Computed values

SiH<sub>3</sub>N(CH<sub>3</sub>)<sub>2</sub>* → SiH<sub>2</sub>N(CH<sub>3</sub>)<sub>2</sub>* + H* on Si-terminated IrSi(011) (b < a < c) with 19.1 Ir nm⁻² preadsorbed (A = 1.57 nm²) was studied in RPBE//rev-vdW-DF2 (remark: it may split as it lands; the saddle is mainly another motion than the bond's breaking), where its activation energy from the adsorbed reactant equals 0.13 eV.

Within ωB97M-V//r2SCAN+rVV10, the reaction O-SiH2Me* + O3 → O-SiHMe(OOOH)* (oxidant's insertion; following O-H* + SiH3Me → O-SiH2Me* + H2; the grafted Si is bonded to one O of the surface) on α-cristobalite SiO<sub>2</sub>(101) with single silanols (one OH per surface Si) at 4.9 per nm² (surface supercell of 1.63 nm²) (remark: not checked against measurements) is found to have an E<sub>ads</sub> before reaction (negative = bound) of -0.32 eV, a reaction energy ΔE, separated reactants → product of -3.92 eV and an energy of the product at the best site found, relative to the separated reactants of -4.29 eV.

Within RPBE ΔSCF on r2SCAN+rVV10 geometries, a C atom (in CH3; bonded to 3 H, and to 2 Rh of the surface) of the adsorbed product of the step AlMe3 → AlMe2* + Me* on bare Rh(111) (coverage 1.01 per nm²) (remark: its lab check passed, but had no case like this; the product may have lower forms) is found to have a BE(C 1s) relative to the Fermi edge with single-line experimental calibration of 283.91 eV.

Within HSE06, Pca2_1 HfO<sub>2</sub>:(La,Si) with 12.5% La and 6.25% Si on the cation sublattice and 3.12% charge-compensating V_O on the O sublattice (fully relaxed, one Hf<sub>26</sub>La<sub>4</sub>Si<sub>2</sub>O<sub>62</sub> special quasirandom structure (SQS), single-domain, x_1 along the long axis and x_3 along P, with P referenced to fluorite) (remark: not checked against measurements) is found to have a piezoelectric coefficient e<sub>33</sub> of -0.65 C/m2, a piezoelectric coefficient e<sub>31</sub> of -1.00 C/m2, a piezoelectric coefficient e<sub>32</sub> of -0.44 C/m2, a piezoelectric coefficient e<sub>15</sub> of 0.38 C/m2 and a piezoelectric coefficient e<sub>24</sub> of 1.18 C/m2.

Within ωB97M-V//ωB97X-D3(BJ), the gas-phase dissociation W(O)Et4⁺ (rearranged) → W(O)Et3⁺ + C2H5 (remark: not checked against measurements) is found to have a dissociation energy at 0 K of 1.17 eV.

Within ωB97M-V//ωB97X-D3(BJ), the reactant complex of the gas-phase abstraction Ir(EtCp)(CO)2 + NH2 → Ir(cyclo[C(CH2CH2)CHCHCHCH])(CO)2 + NH3 (doublet state) (remark: not checked against measurements) is found to have an enthalpy minus the summed enthalpies of the isolated reactants, all at 298 K of -15.3 kJ/mol.

Within r2SCAN+rVV10, a surface O atom (bonded to 2 Hf, and to Ga of the adsorbate; 0.7 Å below the adsorbate-free surface's top heavy atom) beside the adsorbed product of the step O-H* + O-Ga(OH)2* → (O)2Ga(OH)* + H2O (earlier: GaMe3 binds at O-H and loses Me as CH4, then H2O replaces the grafted group's Me with OH, releasing CH4 (twice)) on OH-terminated m-HfO<sub>2</sub>(-111) (terminal OH: 2.3 nm⁻², bridging OH: 2.3 nm⁻²) (coverage = 0.76/nm2) (remark: the product may have lower forms) is found to have a minimum O–Hf bond length of 2.03 Å, a longest O–Hf bond length of 2.22 Å and a d(O–Ga_ads) of 1.82 Å.

A vacancy of C in 3C-SiC (space group F-43m) (net spin 0 μB at charge +2 and 1 μB at charge +1) was studied in HSE06 (remark: such energies were too low in their lab check), where its optical ionization energy (vertical) for electron detrapping from charge +1 equals 1.09 eV and its vertical emission energy for recombination of a valence band hole with the defect in charge state +1 equals 1.14 eV.